Calculated properties

- As1 Cl1 Cu1 Ga1 in I2₁2₁2₁, No. 24, (100) plane strained biaxially by -1.6%: PET-OMat-S (machine-learned potential) energy relative to the unstrained cell 1.827 meV/atom, mean in-plane stress, positive in tension -0.808 GPa